First-principles data

PET-OMat-S+D3(BJ) (machine-learned potential) gives HfSi5N8 (space group I-4) (remark: without LO-TO splitting) a highest-frequency Γ mode without LO–TO splitting of 958 cm^-1. PBE+D3(BJ) predicts that tin(II) oxide (SnO) (space group #31) (+1% biaxial strain in the (010) plane) (remark: without LO-TO splitting) has a highest-frequency Γ mode without LO–TO splitting of 466 cm^-1.